Simulation summary

At the ωB97M-V//r²SCAN+rVV10 level, the ligand transfer F* + HCOOH → HCOO* + HF, which hands HCOO to the added Al atom (originally bonded to 5 F) on α-AlF₃(01-12) with one extra AlF₃ formula unit (1.92 nm² cell) (remark: r2SCAN+rVV10 missed its lab check on barriers; a higher saddle may lie on the way; a lower path may exist; the barrier may be largely the molecule's release from another site; the product has a lower form) shows an overall barrier (largest rise from any state to a later one, desorption included) of 2.60 eV. At the ωB97M-V//r²SCAN+rVV10 level, the reaction O-[C4H12NSi]* + Hf(MeCp)2Me(OMe) → O-Hf(MeCp)2(OMe)* + [C4H12NSi]Me (Hf(MeCp)2Me(OMe) = methoxo(methyl)bis(methylcyclopentadienyl)hafnium) at a full inhibitor layer of bis(dimethylamino)dimethylsilane (bound by SiMe2(NMe2)2 + H* → SiC4H12N* + C2H7N; 2.1 per nm²), less one molecule per cell, on a-SiO₂ (4.1 OH/nm²) (1.45 nm² cell) (remark: not checked against measurements; one patch of a glass that a learned potential made; the reference layer relaxed to a lower form; the slab has a lower form) shows a reaction energy (from the separated reactants to the adsorbed products) of -0.26 eV and a reaction energy (from the separated reactants to the separated products) of -0.37 eV. According to PBEsol + Boltzmann transport with a constant mean free path, Sc₃P₂ [Pnma, No. 62] (r2SCAN structure, axes b < a < c) (remark: the same calculation in r2SCAN missed its lab check; the mean Hall coefficient's sign depends on the scattering that is assumed; so anisotropic that a polycrystal's value can lie far from the mean) has an ordinary weak-field Hall coefficient at 295 K (negative if electron-like) (field along a) of 0.724 ×10⁻¹⁰ m³/C, an ordinary weak-field Hall coefficient at 295 K (negative if electron-like) (field along b) of -2.83 ×10⁻¹⁰ m³/C, an ordinary weak-field Hall coefficient at 295 K (negative if electron-like) (field along c) of -2.77 ×10⁻¹⁰ m³/C and an ordinary weak-field Hall coefficient at 295 K (negative if electron-like) (averaged over directions) of -1.62 ×10⁻¹⁰ m³/C. According to r2SCAN meta-GGA, off-center N on the Si site in dihafnium silicide (Hf₂Si) [I4/mcm, No. 140] (remark: not checked against measurements) has a formation energy relative to that of N's most stable site (extreme Hf-rich limit, where a native defect costs no energy) of 0.00 eV, a formation energy relative to that of N's most stable site (extreme Si-rich limit, where a native defect costs no energy) of 4.07 eV and a formation energy relative to that of N's most stable site (chemical potentials midway between their two extremes) of 1.85 eV. At the scalar-relativistic PBE0 level, the isolated neutral Cd–In diatomic system (lowest electronic state found, classical scattering by the repulsive part of the potential, by centre-of-mass energy) (remark: not checked against measurements) shows a momentum-transfer cross section (at 100 eV) of 5.44 Å², a momentum-transfer cross section (at 300 eV) of 3.54 Å², a momentum-transfer cross section (at 1000 eV) of 1.97 Å² and a momentum-transfer cross section (at 3000 eV) of 1.08 Å². At the r2SCAN meta-GGA level, a Zn atom (bonded to 4 O; 3.52 Å from the defect) at an O vacancy holding two H (charge +2; as one H on metal and a hydroxyl; the missing O was bonded to 1 In, 1 Ga and 2 Zn; nearest metals In at 1.8 Å, Zn at 2.0 Å, Zn at 2.2 Å, Ga at 2.4 Å and Zn at 3.6 Å) in amorphous In-Ga-Zn-O (In:Ga:Zn = 2:1:1) (remark: such values missed their lab check; a learned potential made the glass) shows a quadrupole coupling C_Q of ⁶⁷Zn of 24.2 MHz and a field-gradient asymmetry η of 0.79. At the a mean-field microkinetic model on RPBE//rev-vdW-DF2 (worse than guessing on published processes) level, thermal atomic layer deposition of NiSi₂ from sequential pulses of allyl(cyclopentadienyl)nickel(II) and SiH₃Cl on the Si-terminated NiSi₂(111) surface (doses: 10 Pa for 2 s then 100 Pa for 10 s, with 5 s purges) (remark: this model missed its lab check; growth from the precursor alone may be false; the model has no sink for the precursor's carbon, so any that stays limits growth; some by-products' volatility is assumed; saturation is unsure, as dense layers rebuild the surface; no growth of NiSi2, with solid C favoured; that may be false, as this functional puts deposition too far uphill; not yet steady) shows a net Ni growth per cycle (200 °C) of 0.0066 atoms/nm², a net Si growth per cycle (200 °C) of 0.00 atoms/nm², a net Ni growth per cycle (300 °C) of 0.00 atoms/nm², a net Si growth per cycle (300 °C) of 0.00 atoms/nm², a net Ni growth per cycle (400 °C) of 0.014 atoms/nm² and a net Si growth per cycle (400 °C) of 0.0083 atoms/nm². According to r²SCAN+rVV10, Al–Y co-doped polar o-phase Hf₀.₅Zr₀.₅O₂ (Pca2_1) with Al on 6.25% and Y on 6.25% of cation sites, compensated by vacancies on 3.12% of O sites (stress-free, one quasi-random Hf14Zr14Al2Y2O62 cell, single domain, axis 1 the long one and 3 along the polarization as counted from fluorite) (remark: not checked against measurements) has an elastic constant C44 of 58 GPa, an elastic constant C55 of 56 GPa and an elastic constant C66 of 94 GPa. According to r2SCAN meta-GGA, a Zr vacancy in zirconium monosilicide (ZrSi) [Cmcm, No. 63] (remark: not checked against measurements; a lower path may exist) has a migration volume (along b) of 13.0 Å³, a Vineyard attempt frequency (along b) of 58 THz and a magnitude of the saddle's imaginary frequency (along b) of 4.1 THz. At the PBEsol (partly with r²SCAN force constants) + T-matrix and Boltzmann transport level, an Au atom occupying a Si lattice site in 4H-silicon carbide (4H polytype, hexagonal (h) Si site, neutral, 3 unpaired electrons, 1e20 defects/cm³) (remark: the same calculation in r2SCAN missed its lab check; leaves out scattering by the defect's spin or reorientation; from a small supercell, whose images affect the defect strongly) shows a mean phonon-defect scattering rate from the force-constant change alone (2 THz) of 0.14 ns⁻¹, a mean phonon-defect scattering rate from the force-constant change alone (3 THz) of 0.80 ns⁻¹, a mean phonon-defect scattering rate from the force-constant change alone (4 THz) of 3.2 ns⁻¹, a mean phonon-defect scattering rate from the force-constant change alone (6 THz) of 64 ns⁻¹, a mean phonon-defect scattering rate from the force-constant change alone (8 THz) of 120 ns⁻¹ and a mean phonon-defect scattering rate from the force-constant change alone (12 THz) of 85 ns⁻¹. According to CCSD(T)//ωB97X-D3(BJ), the gas-phase dissociation TeBr(NH2) → TeBr + NH2 (remark: not checked against measurements) has a bond dissociation energy at 0 K of 2.30 eV. According to transition-state theory on r²SCAN-D4//PBE0-D3(BJ), the gas-phase reaction V(NEt2)4 + H2O → V(NEt2)3(OH) + HNEt2 (remark: not checked against measurements; the barrier from the reactants' complex may be much higher) has a log10 of the rate per molecule in s⁻¹ under 100 Pa of the co-reactant (200 °C) of -1.1, a log10 of the rate per molecule in s⁻¹ under 100 Pa of the co-reactant (300 °C) of -0.6 and a log10 of the rate per molecule in s⁻¹ under 100 Pa of the co-reactant (400 °C) of -0.3. According to RPBE//rev-vdW-DF2, the reaction SiCl2I2* → SiClI2* + Cl* on Si-terminated CoSi2(111) (remark: not checked against measurements) has a reaction energy (each species adsorbed separately) of -0.49 eV. According to LAK ΔSCF on r²SCAN geometries, an O atom (neighbours Zn at 1.92 Å (which has 4 O), Zn at 2.01 Å (3 O), Zn at 2.07 Å (4 O), Zn at 2.14 Å (4 O); 2.5 Å from the defect) at an O vacancy holding one H (charge +1; as H on metal; the missing O was bonded to 1 In and 3 Zn; nearest metals Zn at 1.8 Å, In at 2.1 Å, Zn at 2.3 Å, Zn at 2.5 Å and Zn at 3.6 Å) in amorphous In-Ga-Zn oxide (In:Ga:Zn = 1:1:2) (remark: not checked against measurements; a learned potential made the glass; without the cell's charged background, about 0.2 eV higher per unit of positive charge) has a core-level O 1s binding-energy shift (relative to its element's mean in the defect-free film) of 0.56 eV. According to r2SCAN meta-GGA, Hf₀.₅Zr₀.₅O₂ in the tetragonal P42/nmc structure with Zn replacing 6.25% of the cations, charge-balanced by vacancies on 3.12% of the O sites (stress-free, one quasi-random Hf15Zr15Zn2O62 cell) (remark: the same calculation in r2SCAN+rVV10 missed its lab check) has a mean static permittivity (at fixed strain) of 47.9, a lowest principal static permittivity (at fixed strain) of 20.1, a middle principal static permittivity (at fixed strain) of 41.6 and a highest principal static permittivity (at fixed strain) of 81.9. At the scalar-relativistic r²SCAN level, the isolated neutral He–Hg diatomic system (lowest electronic state found, spin-unrestricted) shows an expectation value of S² (0.1 Å apart) of 2.00, an expectation value of S² (0.125 Å apart) of 2.00, an expectation value of S² (0.15 Å apart) of 2.00, an expectation value of S² (0.2 Å apart) of 2.00, an expectation value of S² (0.25 Å apart) of 2.00 and an expectation value of S² (0.3 Å apart) of 2.00. According to r²SCAN+rVV10, a free-standing (001) slab of monoclinic (P21/c) HfO₂ with 2 cation layers (bare) (remark: not checked against measurements; it may have no barrier to the lower form; only metastable) has a mean bond length of O bound to 2 cations (at the face with the lower vacuum level) of 1.99 Å, a mean Bader charge of O bound to 2 cations (at the face with the lower vacuum level) of -1.23 e, a mean bond length of O bound to 3 cations (at the face with the lower vacuum level) of 2.14 Å, a mean Bader charge of O bound to 3 cations (at the face with the lower vacuum level) of -1.34 e, a mean bond length of O bound to 4 cations (at the face with the lower vacuum level) of 2.21 Å and a mean Bader charge of O bound to 4 cations (at the face with the lower vacuum level) of -1.35 e. At the HSE06-D3(BJ)//r²SCAN+rVV10 level, the reaction [C5H7O2]* + RuCpEt(CO)2 → [C5H7O2]Ru(C5H5)Et(CO)* + CO (RuCpEt(CO)2 = dicarbonyl(cyclopentadienyl)(ethyl)ruthenium) at a full inhibitor layer of acetylacetone (enol) (bound by Hacac + NH2* → C5H7O2* + NH3; 3.4 per nm²) on amorphous Si₃N₄, surface groups: 4.3 NH₂/nm² + 4.3 NH/nm² (1.16 nm² cell) (remark: not checked against measurements; an unconfirmed saddle; its edge-sharing tetrahedra may be unusually reactive; one patch of a glass that a learned potential made; the slab has a lower form) shows a transition-state energy (relative to the separated reactants) of 1.75 eV and an activation barrier (from the adsorbed state) of 2.40 eV. According to RPBE on rescaled r²SCAN geometries, H at a vacancy trap on the C sublattice of hafnium carbide (HfC) [Fm-3m, No. 225] (remark: not checked against measurements) has a log10 of the vacancies per host atom needed to trap half of the H (100 °C) of -23.3, a log10 of the vacancies per host atom needed to trap half of the H (400 °C) of -12.8 and a log10 of the vacancies per host atom needed to trap half of the H (800 °C) of -8.1. According to RPBE ΔSCF on r²SCAN+rVV10 geometries, a C atom (bonded to 3 H and C; one of 2 alike) of intact adsorbed iPrOH on bare cubic TaN(100), distorted (coverage 0.65 per nm²) (remark: its lab check passed, but had no case like this; the thin slab distorts; the surface is metastable, as it has a lower form; the slab is probably too thin, so it may be 0.4 eV off; the hole is probably overscreened in this small cell) has a core-level C 1s binding energy (from the Fermi level, calibrated to one measured line) of 286.23 eV. According to r2SCAN meta-GGA, an O atom (bonded to 1 Ga and 3 Zn; 2.82 Å from the defect) at interstitial H (charge -1; as H on metal; nearest metals Ga at 1.6 Å, Zn at 2.4 Å, Ga at 3.0 Å, Ga at 3.2 Å and Zn at 3.3 Å) in amorphous Ga-Zn oxide (Ga:Zn = 1:1) (remark: not checked against measurements; a learned potential made the glass; usually not the lowest form at this charge; without the cell's charged background, about 0.2 eV higher per unit of positive charge; with the core hole its sign may differ) has an initial-state O 1s binding-energy shift (relative to its element's mean in the defect-free film) of 0.36 eV and an initial-state O 1s binding-energy shift (relative to the same atom without the defect) of -0.03 eV. At the HSE06 on r²SCAN geometries level, an In atom (bonded to 5 O; 2.68 Å from the defect) at interstitial H (charge -1; as a hydroxyl; nearest metals In at 2.7 Å, In at 2.8 Å, In at 2.8 Å, In at 2.8 Å and In at 2.9 Å) in amorphous oxide of In and Zn in the atomic ratio 5:1 (remark: such values missed their lab check, which had only other elements; a learned potential made the glass; metals trap two of the electrons, and in HSE06 such forms are almost never as stable as charge +1; includes a lasting rearrangement of the glass) shows a quadrupole coupling C_Q of ¹¹⁵In of 167 MHz. According to B2GP-PLYP-D3(BJ)//ωB97X-D3(BJ), Br⁻ formation from gaseous TiBr₂ by electron-induced ion-pair dissociation, leaving TiBr⁺ (remark: not checked against measurements) has a thermochemical threshold energy at 0 K of 8.13 eV. At the r²SCAN+rVV10 level, the reaction Hf-N + H2O → Hf-OH + H-N of one molecule with one Hf-N bond in amorphous Hf2Si2O5N2 (at one 2.08 Å bond picked for a low transition state and for a low product, with the attacked Hf bonded to 3 N and 2 O, and the leaving N to 1 Si and 2 Hf at angles of 97° and 117° to the bond, with the molecule beside it, before it reacts) (remark: a learned potential made the glass; other bonds change too) shows a Bader charge of the attacked Hf of 2.45 e, a Bader charge of the leaving N of -1.97 e, a Bader charge of the molecule's O of -1.35 e and a Bader charge of the transferred H of 0.62 e. According to rev-vdW-DF2, the elementary step CH₃CNHCH₂* + * → CH₃CNHCH* + H* on Ir(111) has a C-H distance in the transition state (breaking bond) of 1.40 Å, a magnitude of the transition state's imaginary frequency (rigid slab) of 527 cm-1, a net Bader charge on the adsorbate in the transition state of 0.02 e and a zero-point correction to the forward barrier of -0.14 eV. According to r2SCAN meta-GGA, an O atom (bonded to 1 In, 2 Ga and 1 Zn; to 2 In and 2 Ga without the defect; 3.39 Å from the defect) at an O vacancy (charge +2; the missing O was bonded to 1 In, 1 Ga and 1 Zn; nearest metals Zn at 2.4 Å, In at 2.5 Å, Ga at 2.8 Å, Zn at 3.1 Å and Zn at 3.3 Å) in amorphous In-Ga-Zn-O (In:Ga:Zn = 1:3:2) (remark: such values missed their lab check; a learned potential made the glass) has a quadrupole coupling C_Q of ¹⁷O of 2.88 MHz and a field-gradient asymmetry η of 0.43. At the PBE0-D3(BJ) level, gaseous AlEtCl2 shows a dipole moment of 2.18 D, a HOMO energy of -8.32 eV, a calculated HOMO-LUMO gap of 7.40 eV, a zero-point energy of 178.4 kJ/mol, a standard entropy at 298 K of 367 J/(mol K) and a harmonic wavenumber of the strongest infrared band of 591 cm-1. At the r²SCAN+rVV10 level, nonpolar orthorhombic Pbcn HfO₂ co-doped with 12.5 cat.% Al and 6.25 cat.% Ti and charge-compensated by vacancies on 3.12% of the oxygen sites (stress-free, one quasi-random Hf26Al4Ti2O62 cell) shows a mean Bader charge of Al of 2.59 e, a mean Bader charge of Hf of 2.73 e, a mean Bader charge of Ti of 2.34 e and a mean Bader charge of O of -1.39 e. According to r²SCAN+rVV10 on rescaled r²SCAN geometries, C at an interstitial site in OsAl [Pm-3m, No. 221] (under 1 bar each of CH4 and H2, if no compound forms) (remark: not checked against measurements) has a log10 of the solubility in C atoms per host atom (100 °C) of -27.2, a log10 of the solubility in C atoms per host atom (400 °C) of -12.7 and a log10 of the solubility in C atoms per host atom (800 °C) of -5.8. At the r²SCAN+rVV10 level, the ligand transfer F* + Al(CH3)3 → CH3* + AlF(CH3)2, which hands CH3 to the added Zr atom (originally bonded to 6 F) on β-ZrF4(100) with one added ZrF4 unit (1.54 nm² cell) (remark: this method missed its lab check on barriers; a lower path may exist) shows an activation barrier (from the adsorbed state) of 0.57 eV, a transition-state energy (relative to the separated reactants) of -0.77 eV and a reverse barrier (from the adsorbed products) of 0.87 eV. At the transition-state theory on rev-vdW-DF2//r²SCAN+rVV10 level, the reaction Ru(dmbd)(CO)3 → C9H9O3Ru* + H* (by C-H scission; Ru(dmbd)(CO)3 = tricarbonyl(2,3-dimethylbutadiene)ruthenium) at a full inhibitor layer of acetylacetone (enol) (bound by Hacac → C5H7O2* + ½ H2; 2.5 per nm²) on pristine Ru(0001) (1.57 nm² cell, gas at 10 Pa) (remark: not checked against measurements; a product has no bond to the surface, and might desorb; an unconfirmed saddle; assumes that the H is carried off; its electronic state is in doubt; with estimated vibrations) shows a log10 of the net rate per site in s⁻¹, ignoring competing reactions (150 °C) of -16.7, a log10 of the net rate per site in s⁻¹, ignoring competing reactions (250 °C) of -14.1 and a log10 of the net rate per site in s⁻¹, ignoring competing reactions (350 °C) of -12.2. At the transition-state theory on r²SCAN+rVV10 with PBEsol's prefactor level, a single Rh adatom at an A-type step on Rh(111) with Co in every other edge site (remark: this method missed its lab check on barriers; the added element's arrangement is assumed; only a scale, as the barrier is under 3 kT) shows a rate per path of hopping on the terrace (250 °C) of 1.5e+11 s⁻¹ and a rate per path of hopping on the terrace (400 °C) of 2.8e+11 s⁻¹.